Relaxed structures from a DFT study of SiH3(NiPr2) adsorbed on Ge(100)-(2×1), with one OH and one H on each dimer, and every OH on the same side of the row

They can include metastable forms and reference structures, such as a clean host or a free molecule. Learned potentials proposed many of the starting structures, and made any amorphous part.

A slab (C6Ge56H41NO4Si), relaxed in r2SCAN+rVV10 with the first 32 atoms held:
109
Lattice="11.3135 0 0 0 11.3135 0 0 0 32" pbc="T T F"
H 3.679 0.85 5.012
H 9.329 0.845 5
H 4.81 1.982 5.005
H 10.466 1.981 5.005
H 0.845 3.673 5
H 6.507 3.678 5.011
H 1.98 4.81 5.005
H 7.639 4.811 5.005
H 3.673 6.502 5
H 9.335 6.507 5.012
H 4.809 7.638 5.005
H 10.467 7.639 5.005
H 0.85 9.335 5.012
H 6.502 9.33 5
H 1.982 10.467 5.005
H 7.637 10.466 5.005
Ge 2.828 0 5.94
Ge 8.485 0 5.94
Ge 0 2.828 5.94
Ge 5.657 2.828 5.94
Ge 2.828 5.657 5.94
Ge 8.485 5.657 5.94
Ge 0 8.485 5.94
Ge 5.657 8.485 5.94
Ge 1.414 1.414 7.354
Ge 7.071 1.414 7.354
Ge 4.243 4.243 7.354
Ge 9.899 4.243 7.354
Ge 1.414 7.071 7.354
Ge 7.071 7.071 7.354
Ge 4.243 9.899 7.354
Ge 9.899 9.899 7.354
Ge 11.288 0.018 8.762
Ge 8.498 2.797 8.76
Ge 2.81 2.853 8.76
Ge 0.026 5.649 8.76
Ge 5.633 5.675 8.761
Ge 2.836 8.459 8.76
Ge 8.467 8.51 8.762
Ge 5.689 11.3 8.758
Ge 4.264 1.43 10.085
Ge 7.057 4.226 10.09
Ge 9.919 7.095 10.096
Ge 1.394 9.884 10.097
Ge 1.418 4.253 10.245
Ge 4.231 7.064 10.246
Ge 9.884 1.399 10.253
Ge 7.083 9.912 10.253
Ge 8.522 5.623 11.403
Ge 2.868 11.282 11.4
Ge 5.644 2.842 11.507
Ge 11.288 8.514 11.528
Ge 11.309 2.825 11.668
Ge 2.821 5.661 11.728
Ge 5.652 8.491 11.669
Ge 8.486 11.309 11.757
Ge 1.51 1.322 12.878
Ge 7.165 6.986 12.882
Ge 6.987 1.488 13.048
Ge 9.841 4.306 12.99
Ge 1.337 7.152 13.036
Ge 4.179 9.964 12.994
Ge 4.283 4.182 13.084
Ge 9.952 9.845 13.149
Ge 3.301 2.252 14.249
Ge 6.241 5.171 14.204
Ge 5.111 0.51 14.277
Ge 7.98 3.364 14.265
Ge 10.8 6.147 14.276
Ge 8.969 7.869 14.267
Ge 2.335 9.005 14.279
Ge 0.621 10.847 14.26
H 5.429 0.115 15.728
H 9.267 0.394 15.704
H 8.352 3.077 15.73
H 11.146 5.741 15.717
H 2.743 8.655 15.719
O 0.533 0.391 15.831
O 6.052 5.949 15.836
O 2.714 2.611 15.903
O 8.319 8.095 15.933
H 1.993 1.992 16.108
H 7.572 7.487 16.059
H 7.664 0.747 16.354
H 11.047 8.968 16.365
H 8.28 10.41 16.411
C 8.564 0.147 16.502
H 5.634 5.371 16.483
H 0.003 11.284 16.558
C 11.182 8.733 17.425
H 11.032 7.658 17.544
H 0.899 8.972 17.699
C 9.164 0.457 17.869
H 9.494 1.504 17.854
H 9.192 9.288 17.884
N 10.396 10.974 18.12
C 10.186 9.508 18.276
H 0.532 1.784 18.481
H 7.28 0.993 18.78
C 8.113 0.312 18.968
H 7.707 10.612 18.994
Si 0.289 0.457 19.095
H 1.527 10.958 19.081
C 10.24 9.041 19.73
H 9.981 7.983 19.792
H 8.527 0.544 19.951
H 11.245 9.155 20.147
H 9.546 9.6 20.358
H 11.207 0.673 20.515

A slab (C6Ge56H41NO4Si), relaxed in r2SCAN+rVV10 with the first 32 atoms held:
109
Lattice="11.3135 0 0 0 11.3135 0 0 0 32" pbc="T T F"
H 3.679 0.85 5.012
H 9.329 0.845 5
H 4.81 1.982 5.005
H 10.466 1.981 5.005
H 0.845 3.673 5
H 6.507 3.678 5.011
H 1.98 4.81 5.005
H 7.639 4.811 5.005
H 3.673 6.502 5
H 9.335 6.507 5.012
H 4.809 7.638 5.005
H 10.467 7.639 5.005
H 0.85 9.335 5.012
H 6.502 9.33 5
H 1.982 10.467 5.005
H 7.637 10.466 5.005
Ge 2.828 0 5.94
Ge 8.485 0 5.94
Ge 0 2.828 5.94
Ge 5.657 2.828 5.94
Ge 2.828 5.657 5.94
Ge 8.485 5.657 5.94
Ge 0 8.485 5.94
Ge 5.657 8.485 5.94
Ge 1.414 1.414 7.354
Ge 7.071 1.414 7.354
Ge 4.243 4.243 7.354
Ge 9.899 4.243 7.354
Ge 1.414 7.071 7.354
Ge 7.071 7.071 7.354
Ge 4.243 9.899 7.354
Ge 9.899 9.899 7.354
Ge 11.294 0.024 8.76
Ge 2.805 2.847 8.76
Ge 8.511 2.821 8.76
Ge 0.007 5.631 8.761
Ge 5.639 5.682 8.761
Ge 2.859 8.473 8.758
Ge 8.462 8.502 8.762
Ge 5.671 11.281 8.76
Ge 4.229 1.396 10.087
Ge 7.091 4.269 10.096
Ge 9.881 7.057 10.102
Ge 1.432 9.914 10.086
Ge 9.902 1.423 10.245
Ge 1.401 4.234 10.245
Ge 4.255 7.085 10.251
Ge 7.06 9.883 10.253
Ge 5.696 2.793 11.398
Ge 0.04 8.454 11.409
Ge 2.813 0.015 11.505
Ge 8.458 5.689 11.532
Ge 11.303 2.832 11.727
Ge 2.824 5.664 11.664
Ge 8.485 11.307 11.671
Ge 5.661 8.48 11.753
Ge 4.334 4.157 12.87
Ge 9.995 9.805 12.893
Ge 7.015 1.477 12.988
Ge 9.822 4.322 13.037
Ge 1.358 7.136 12.998
Ge 4.164 9.977 13.038
Ge 1.451 1.351 13.085
Ge 7.119 7.018 13.159
Ge 3.41 2.346 14.194
Ge 5.147 0.543 14.256
Ge 7.969 3.318 14.275
Ge 6.135 5.032 14.26
Ge 10.826 6.174 14.277
Ge 9.107 8.01 14.274
Ge 2.302 8.993 14.279
Ge 0.483 10.73 14.257
H 5.503 0.273 15.724
H 8.308 2.924 15.722
H 11.231 5.824 15.717
H 2.652 8.603 15.726
O 3.228 3.124 15.827
O 5.472 5.243 15.922
O 9.033 8.842 15.863
O 11.205 11.071 15.915
H 4.73 4.628 16.044
H 10.495 10.437 16.11
H 8.256 5.814 16.195
H 2.846 2.534 16.484
H 6.195 7.242 16.64
H 8.599 8.351 16.607
H 6.785 9.658 16.558
H 5.056 9.368 16.799
C 6.042 9.269 17.256
C 6.297 7.801 17.574
Si 8.325 5.975 17.671
N 7.694 7.557 18.03
H 9.748 5.942 18.086
H 4.251 7.371 18.098
H 6.047 9.898 18.15
H 7.619 4.83 18.302
H 9.3 9.748 18.372
C 5.245 7.254 18.534
H 5.402 6.191 18.726
H 10.196 8.304 18.853
C 9.388 8.981 19.142
C 8.078 8.22 19.305
H 5.257 7.791 19.486
H 7.292 8.95 19.517
H 9.671 9.463 20.079
H 8.961 6.543 20.372
C 8.141 7.256 20.488
H 7.212 6.695 20.596
H 8.318 7.805 21.415

A slab (C6Ge56H41NO4Si), relaxed in r2SCAN+rVV10 with the first 32 atoms held:
109
Lattice="11.3135 0 0 0 11.3135 0 0 0 32" pbc="T T F"
H 3.679 0.85 5.012
H 9.329 0.845 5
H 4.81 1.982 5.005
H 10.466 1.981 5.005
H 0.845 3.673 5
H 6.507 3.678 5.011
H 1.98 4.81 5.005
H 7.639 4.811 5.005
H 3.673 6.502 5
H 9.335 6.507 5.012
H 4.809 7.638 5.005
H 10.467 7.639 5.005
H 0.85 9.335 5.012
H 6.502 9.33 5
H 1.982 10.467 5.005
H 7.637 10.466 5.005
Ge 2.828 0 5.94
Ge 8.485 0 5.94
Ge 0 2.828 5.94
Ge 5.657 2.828 5.94
Ge 2.828 5.657 5.94
Ge 8.485 5.657 5.94
Ge 0 8.485 5.94
Ge 5.657 8.485 5.94
Ge 1.414 1.414 7.354
Ge 7.071 1.414 7.354
Ge 4.243 4.243 7.354
Ge 9.899 4.243 7.354
Ge 1.414 7.071 7.354
Ge 7.071 7.071 7.354
Ge 4.243 9.899 7.354
Ge 9.899 9.899 7.354
Ge 11.294 0.024 8.76
Ge 2.805 2.847 8.761
Ge 8.511 2.821 8.761
Ge 0.009 5.629 8.759
Ge 5.639 5.679 8.762
Ge 2.86 8.471 8.758
Ge 8.462 8.504 8.762
Ge 5.669 11.284 8.759
Ge 4.229 1.399 10.091
Ge 7.088 4.265 10.1
Ge 9.883 7.055 10.095
Ge 1.434 9.915 10.084
Ge 9.904 1.426 10.248
Ge 1.4 4.234 10.248
Ge 4.253 7.079 10.252
Ge 7.058 9.888 10.251
Ge 5.696 2.79 11.412
Ge 0.043 8.45 11.4
Ge 2.809 0.019 11.504
Ge 8.458 5.691 11.524
Ge 8.483 -0.001 11.671
Ge 11.306 2.833 11.735
Ge 2.822 5.658 11.672
Ge 5.659 8.481 11.743
Ge 4.329 4.148 12.887
Ge 9.997 9.804 12.875
Ge 7.016 1.475 13.006
Ge 9.813 4.326 13.034
Ge 1.355 7.137 12.999
Ge 4.157 9.972 13.027
Ge 1.456 1.352 13.097
Ge 7.125 7.027 13.141
Ge 3.423 2.328 14.22
Ge 6.133 5.058 14.249
Ge 5.157 0.509 14.27
Ge 7.961 3.332 14.285
Ge 10.817 6.177 14.277
Ge 9.103 8.025 14.269
Ge 2.301 8.993 14.28
Ge 0.477 10.725 14.252
H 5.519 0.174 15.727
H 8.308 2.953 15.734
H 11.234 5.804 15.709
H 2.657 8.606 15.725
O 8.997 8.91 15.825
O 3.243 3.105 15.853
O 5.473 5.336 15.905
O 11.17 11.043 15.904
H 10.417 10.442 16.046
H 4.761 4.7 16.082
H 7.964 6.01 16.303
H 2.879 2.505 16.512
H 8.871 8.37 16.652
H 6.243 7.533 17.219
H 11.074 8.202 17.271
Si 7.317 6.566 17.521
H 9.931 6.036 17.598
H 7.058 9.743 18.028
H 8.748 10.245 18.064
N 8.621 7.497 18.239
C 11.108 7.688 18.233
H 0.718 7.105 18.275
H 6.833 5.46 18.385
C 9.902 6.77 18.413
C 7.935 9.845 18.671
H 11.162 8.445 19.018
C 8.314 8.504 19.289
H 7.7 10.57 19.453
C 9.988 5.994 19.727
H 9.144 5.311 19.84
H 10.907 5.405 19.757
H 6.271 7.933 19.768
H 9.236 8.652 19.858
C 7.239 8.033 20.268
H 10.002 6.668 20.587
H 7.494 7.071 20.713
H 7.114 8.762 21.072

A slab (C6Ge56H41NO4Si), relaxed in r2SCAN+rVV10 with the first 32 atoms held:
109
Lattice="11.3135 0 0 0 11.3135 0 0 0 32" pbc="T T F"
H 3.679 0.85 5.012
H 9.329 0.845 5
H 4.81 1.982 5.005
H 10.466 1.981 5.005
H 0.845 3.673 5
H 6.507 3.678 5.011
H 1.98 4.81 5.005
H 7.639 4.811 5.005
H 3.673 6.502 5
H 9.335 6.507 5.012
H 4.809 7.638 5.005
H 10.467 7.639 5.005
H 0.85 9.335 5.012
H 6.502 9.33 5
H 1.982 10.467 5.005
H 7.637 10.466 5.005
Ge 2.828 0 5.94
Ge 8.485 0 5.94
Ge 0 2.828 5.94
Ge 5.657 2.828 5.94
Ge 2.828 5.657 5.94
Ge 8.485 5.657 5.94
Ge 0 8.485 5.94
Ge 5.657 8.485 5.94
Ge 1.414 1.414 7.354
Ge 7.071 1.414 7.354
Ge 4.243 4.243 7.354
Ge 9.899 4.243 7.354
Ge 1.414 7.071 7.354
Ge 7.071 7.071 7.354
Ge 4.243 9.899 7.354
Ge 9.899 9.899 7.354
Ge 11.292 0.021 8.76
Ge 8.506 2.813 8.76
Ge 2.808 2.85 8.763
Ge 0.027 5.626 8.756
Ge 5.635 5.679 8.762
Ge 2.855 8.461 8.756
Ge 8.463 8.507 8.759
Ge 5.664 11.303 8.764
Ge 4.235 1.425 10.114
Ge 7.072 4.248 10.094
Ge 9.904 7.061 10.074
Ge 1.425 9.9 10.079
Ge 9.903 1.423 10.248
Ge 7.058 9.902 10.239
Ge 1.419 4.24 10.259
Ge 4.237 7.064 10.256
Ge 0.033 8.452 11.423
Ge 2.808 0.003 11.473
Ge 5.667 2.841 11.475
Ge 8.495 5.66 11.456
Ge 8.469 0.01 11.679
Ge 0.005 2.827 11.719
Ge 2.836 5.645 11.728
Ge 5.643 8.494 11.701
Ge 9.976 9.813 12.902
Ge 1.485 1.349 13.048
Ge 6.997 1.484 13.017
Ge 4.317 4.156 13.045
Ge 9.828 4.317 13.01
Ge 7.14 7.012 12.992
Ge 1.346 7.136 13.026
Ge 4.159 9.981 13.009
Ge 9.042 7.981 14.201
Ge 0.494 10.739 14.213
Ge 5.131 0.521 14.275
Ge 3.364 2.282 14.291
Ge 7.986 3.332 14.275
Ge 6.236 5.134 14.256
Ge 10.784 6.176 14.271
Ge 2.308 9.007 14.274
H 5.514 0.132 15.712
H 3.001 2.689 15.72
H 8.354 2.98 15.727
H 11.098 5.825 15.732
H 2.669 8.685 15.731
O 8.754 8.697 15.837
H 2.719 5.148 15.88
O 6.007 5.804 15.918
O 11.188 11.081 15.889
H 10.434 10.511 16.092
H 8.197 8.131 16.383
H 0.217 1.346 16.546
H 5.773 5.112 16.546
H 1.985 6.578 16.622
O 0.649 2.182 16.81
H 4.952 3.359 16.796
C 2.578 5.684 16.823
H 3.557 6.022 17.171
H 0.907 4.515 17.412
H 4.858 1.906 17.771
C 5.002 2.987 17.823
C 1.87 4.802 17.848
H 2.649 0.949 17.944
Si 1.687 2.08 18.071
N 2.593 3.54 18.079
H 6 3.173 18.228
C 3.925 3.644 18.689
H 4.16 4.712 18.751
H 0.981 6.457 18.928
C 1.587 5.573 19.138
H 0.899 1.855 19.32
H 2.511 5.915 19.611
H 1.048 4.948 19.852
H 3.759 2.01 20.107
C 3.967 3.084 20.11
H 4.952 3.227 20.56
H 3.223 3.571 20.741
